Crystal; Space group; System; Functional; Remark; Result
amorphous ternary oxide containing indium and zinc in a mole ratio of 5 to 1; -; "In atom (bonded to 5 O; 2.65 Å from the defect) at interstitial H (charge +1; as a hydroxyl; nearest metals Zn at 2.4 Å, In at 2.6 Å, In at 2.7 Å, In at 2.8 Å and Zn at 2.8 Å)"; DFT (r2SCAN); "such values missed their lab check, which had only other elements; a learned potential made the glass"; "quadrupole coupling C_Q of ¹¹⁵In -147 MHz; field-gradient asymmetry η 0.48"
HfO2 (amorphous, surface OH: 6.7 nm⁻²); -; band of the O-H stretch of hydrogen-bonded OH bonded to Hf (one mode per cell) at the reacting site before the step O-H* + MoO2Cl2 → O-MoO2Cl* + HCl, 1.2 nm² surface cell; DFT (PBEsol); one small patch, and a learned potential made the glass; mean length of the stretching bonds 0.985 Å
amorphous In-Zn oxide (In:Zn = 1:2); -; "12 O atoms (those within 4 Å of the defect) at an O vacancy (charge +2; the missing O was bonded to 3 In and 1 Zn; nearest metals In at 2.2 Å, Zn at 2.2 Å, In at 2.5 Å, In at 2.5 Å and Zn at 3.2 Å)"; DFT (r2SCAN); "not checked against measurements; a learned potential made the glass; includes a lasting rearrangement of the glass; without the cell's charged background, about 0.2 eV higher per unit of positive charge"; mean initial-state O 1s binding-energy shift (relative to the same atoms without the defect) 0.28 eV
Ru(EtCp)2 adsorbed on bare GaN(10-10); -; adsorbed without dissociation, 0.55/nm²; rev-vdW-DF2//r2SCAN+rVV10; "not checked against measurements; partly dissociated, with a bond stretched by over 18%"; adsorption energy (negative if bound) -1.84 eV
amorphous Ga-Zn oxide (Ga:Zn = 1:2); -; "Zn atom (with a share of the trapped electrons; neighbours O at 2.02, 2.06 and 2.10 Å; nearest metal Ga at 2.44 Å; 3.83 Å from the defect) at interstitial H (charge -1; as a hydroxyl; nearest metals Ga at 2.3 Å, Ga at 2.5 Å, Ga at 2.5 Å, Zn at 3.0 Å and Zn at 3.5 Å)"; DFT (r2SCAN); "not checked against measurements; a learned potential made the glass; metals trap two of the electrons, and in HSE06 such forms are almost never as stable as charge +1; without the cell's charged background, about 0.2 eV higher per unit of positive charge; with the core hole its sign may differ"; "initial-state Zn 1s binding-energy shift (relative to its element's mean in the defect-free film) 0.26 eV; initial-state Zn 1s binding-energy shift (relative to the same atom without the defect) 0.78 eV"
amorphous ternary oxide containing gallium and zinc in a mole ratio of 2 to 1; -; "O atom (neighbours Ga at 1.80 Å (which has 4 O), Ga at 1.81 Å (4 O), Zn at 1.94 Å (4 O); 2.79 Å from the defect) at an O vacancy (charge +2; the missing O was bonded to 2 Ga and 1 Zn; nearest metals Zn at 2.2 Å, Ga at 2.7 Å, Ga at 3.3 Å, Ga at 3.5 Å and Zn at 3.5 Å)"; LAK ΔSCF on r2SCAN geometries; "not checked against measurements; a learned potential made the glass; without the cell's charged background, about 0.2 eV higher per unit of positive charge"; core-level O 1s binding-energy shift (relative to its element's mean in the defect-free film) 0.39 eV
amorphous ternary oxide containing indium and gallium in a mole ratio of 2 to 1; -; "In atom (bonded to 5 O; 3.90 Å from the defect) at an O vacancy holding one H (charge -1; as H on metal; the missing O was bonded to 2 In and 2 Ga; nearest metals In at 1.9 Å, Ga at 2.1 Å, In at 2.2 Å, Ga at 2.3 Å and Ga at 3.4 Å)"; DFT (r2SCAN); "not checked against measurements; a learned potential made the glass; it may ionize in a larger cell; metals trap two of the electrons, and in HSE06 such forms are almost never as stable as charge +1; includes a lasting rearrangement of the glass; without the cell's charged background, about 0.2 eV higher per unit of positive charge; with the core hole its sign may differ"; "initial-state In 1s binding-energy shift (relative to its element's mean in the defect-free film) -0.37 eV; initial-state In 1s binding-energy shift (relative to the same atom without the defect) 0.07 eV"
reaction Rh(CH2CHCH2)(CO)2* → Rh(CH2CCH2)(CO)2* + H* on Si-terminated MnP-type RhSi(011) (axes b < a < c) precovered with 7.6 I per nm²; -; supercell area of 1.58 nm²; rev-vdW-DF2; this method missed its lab check on clean surfaces' barriers; energy of the transition state relative to the gas-phase reactant 2.42 eV
reaction Rh(EtCp)(cod)* → Rh(cyclo[CCH2CH2CHCHCH2CH2CH])(EtCp)* + H* on Rh(100); -; cod: 1,5-cyclooctadiene; harmonic transition-state theory on optB88-vdW//rev-vdW-DF2; "the same calculation in rev-vdW-DF2 missed its lab check on barriers; the path may rise further; only an estimate, as no saddle converged; further bonds break past the saddle"; log10 of the reaction probability per collision from the gas (300 °C) 0.0
SnS-type monolayer Ge2SSe with Ge and S in the upper half and Ge and Se in the lower half; -; without the polar distortion, lattice held at that of the polar form; DFT (LDA); not checked against measurements; energy relative to the polar form 67.57 meV per 4-atom cell
bare GaAs(110); -; etch step COF2(g) → COF (on 1 As) + F (on 1 Ga) (COF2 breaking its C-F bond), 1.35 nm² cell; r2SCAN+rVV10; -; change in the cell's outward dipole (with the products adsorbed, from the surface before the step) -0.27 e Å
the aqueous conversion of [Zr(C4H4O6)(OH)(H2O)4]⁺ (distorted pentagonal bipyramidal, singlet, ligand bound by 1 alcohol O and 1 carboxyl O, protonated at alcohol O and carboxyl O) to [Zr(C4H4O6)(OH)(H2O)5]⁺ (dodecahedral, singlet, ligand bound by 1 alcohol O and 1 carboxyl O, protonated at alcohol O and carboxyl O); -; "balanced by liquid water; ligand, in any protonation state: L-tartrate"; LC-ωPBE-D3(BJ)/SMD//B3LYP-D4 with no outer waters; not checked against measurements; standard Gibbs energy change at 25 °C 20.9 kJ/mol
amorphous Ga-Zn oxide (Ga:Zn = 1:1); -; "O atom (bonded to 2 Ga and 1 Zn; 2.96 Å from the defect) at an O vacancy with one H 2.2 Å away (charge -1; as H on metal; the missing O was bonded to 1 Ga and 3 Zn; the metals nearest to the vacant site are Ga at 1.5 Å, Zn at 1.7 Å, Zn at 1.8 Å, Zn at 2.0 Å and Ga at 3.3 Å)"; LAK on r2SCAN geometries; "such values missed their lab check; a learned potential made the glass; metals trap two of the electrons; the sign means little, as η is near 1"; quadrupole coupling C_Q of ¹⁷O 4.57 MHz
dissociation of adsorbed SiH2Cl2 into adsorbed SiH2Cl and Cl on CO-precovered Ni/Si-terminated NiSi(111) (8.6 CO/nm²); -; supercell area of 1.16 nm²; rev-vdW-DF2; "the barrier may be too high, as the path starts above the reactants' lowest state; the layer rearranges into a higher form than its reference, and a lower one may exist"; "Si-Cl distance in the transition state (breaking bond) 2.82 Å; magnitude of the transition state's imaginary frequency (rigid slab) 176 cm-1; net Bader charge on the adsorbate in the transition state -0.19 e; zero-point correction to the forward barrier -0.05 eV"
tetragonal GeO2; -; cobalt substituting for germanium (CoGe), charge -2, spin 3/2, about D2h symmetry, nucleus: O with 2 Ge at 1.81 Å and 1 Co at 2.01 Å, 2.01 Å from the atom with the most spin, mean of 2 alike; r2SCAN on HSE06 geometries; in a test radical the isotropic part was over 25% off the all-electron value; "isotropic ¹⁷O hyperfine coupling a -25.1 MHz; axial ¹⁷O hyperfine coupling b (A∥ = a + 2b) -1.98 MHz"
OH/H-terminated Ge(100)-(2×1) (one of each per dimer, all OH on one side of the row); -; etch step (*Ge)2(*GeH)Ge(OH) + HBr(g) → (*Ge)2(*GeH)GeBr + H2O(g) (HBr replacing OH), Ge centre, initial d(Ge–O) = 1.80 Å, d(Ge–Ge) = 2.44, 2.45, 2.52 Å, breaking the bond initially 1.80 Å long, 1.28 nm² cell; HSE06-D3(BJ)//r2SCAN+rVV10 with a CCSD(T) cluster correction; not checked against measurements; "reaction energy (from the separated reactants to the separated products) -0.83 eV; reaction energy (from the separated reactants to the adsorbed products, before desorption) -1.37 eV; desorption energy of the gaseous product 0.54 eV"
short-circuited Pt/o-Hf0.5Zr0.5O2/Pt heterostructure (polar Pca2_1 phase, all layers (111)-oriented); -; 6 cation planes thick, ordered alloy, fcc Pt strained to fit the film, abrupt single-domain model, polarization counted from cubic fluorite, with La in place of all the outermost cations and 1/2 O removed for each outermost cation at its top interface, polarized away from the top interface, at the interface that the polarization points toward; r2SCAN+rVV10; not checked against measurements; "areal density of contacts from the film's O to the electrode's Pt 6.6 per nm²; shortest length of contacts from the film's O to the electrode's Pt 2.05 Å; mean length of contacts from the film's O to the electrode's Pt 2.12 Å; areal density of contacts from the film's Hf to the electrode's Pt 13.3 per nm²; shortest length of contacts from the film's Hf to the electrode's Pt 2.87 Å; mean length of contacts from the film's Hf to the electrode's Pt 3.29 Å"
gas-phase dissociative ionization e⁻ + Ge(dmae)2 → Ge(dmae)⁺ + dmae + 2 e⁻; -; dmae: 2-dimethylaminoethoxo; PBE0-D3(BJ)//ωB97X-D3(BJ); not checked against measurements; thermochemical threshold energy at 0 K 9.16 eV
MgF2 bulk phase; P42/mnm; etch reaction MgF2(s) + H2O(g) → MgF(OH)(g) + HF(g); r2SCAN+rVV10; -; overall reaction energy per atom removed 5.04 eV
hydroxylated α-Al2O3(0001) slab carrying 15.3 bridging OH groups per square nanometer of surface; -; "Zr atom (in Cl2Zr; bonded to 2 Cl, and to 3 O of the surface) of the adsorbed product of the step O-H* + O-ZrCl3* → (O)2ZrCl2* + HCl (earlier: ZrCl4 binds at O-H and loses Cl as HCl), coverage = 0.73/nm2"; r2SCAN ΔSCF on r2SCAN+rVV10 geometries; "its lab check passed, but had no case like this; its calibration, in a metal, may not carry over; the product may have lower forms; less sure for a transition metal in a compound"; core-level Zr 3d5/2 binding energy (from the vacuum level of the adsorbate-free surface, calibrated to one measured line) 185.93 eV
perovskite CaTiO3 with 4 K for Ca and 4 Ta for Ti per 8 formula units; -; SQS, no configurational averaging, zero stress, space group: P1; r2SCAN+rVV10; not checked against measurements; "share of O in the valence band edge 0.98; share of Ti in the conduction band edge 0.56; share of Ta in the conduction band edge 0.37"
amorphous phase of In-Ga-Zn-O with 2:1:2 cation stoichiometry; -; O atom (bonded to 3 In and 1 Ga at 1.85 to 2.44 Å), defect-free, melt-quenched sample 7; HSE06 on r2SCAN geometries; "such values missed their lab check; a learned potential made the glass"; quadrupole coupling C_Q of ¹⁷O 3.91 MHz
MgO; -; defect pair of a magnesium monovacancy and sodium substituting for magnesium (VMg–NaMg), charge -1, spin 1, about C2v symmetry, nucleus: O with 5 Mg at 2.02 to 2.07 Å, 3.08 Å from the atom with the most spin, mean of 2 alike; hybrid DFT (HSE06); -; "principal ¹⁷O hyperfine value (smallest in size) -0.23 MHz; principal ¹⁷O hyperfine value (middle in size) 1.46 MHz; principal ¹⁷O hyperfine value (largest in size) -13.4 MHz; core-polarization part of the isotropic ¹⁷O hyperfine coupling 4.46 MHz"
Ag; Fm-3m; pure shear stress on the (110) plane in the [001] direction; DFT (r2SCAN); -; "strain normal to the plane (at 1.4% shear strain) 0.0 %; strain normal to the plane (at 3.5% shear strain) -0.1 %; strain normal to the plane (at 7% shear strain) -0.3 %; strain normal to the plane (at 10.5% shear strain) -0.7 %; strain normal to the plane (at 14% shear strain) -1.2 %"